r²SCAN run on wurtzite BeO, B_Be–B_Be pair, charge 0, C1 symmetry, local vibrational mode: the 2nd highest of 2, shared by the defect's B and B (remark: may lie within the host's longitudinal optical band) finished: proportion of the vibrational mode's kinetic energy carried by the defect B with the larger separation from its closest O = 0.43, fraction of the mode's kinetic energy on the defect B atom that is closer to its nearest O = 0.15, fraction of the mode's kinetic energy on one O atom 1.50 Å from the defect B atom = 0.07, fraction of the mode's kinetic energy on one O atom 1.51 Å from the defect B atom = 0.04, fraction of the mode's kinetic energy on one O atom 1.40 Å from the defect B atom = 0.04, angle between the c axis and the displacement of the defect B atom farther from its nearest O = 76 °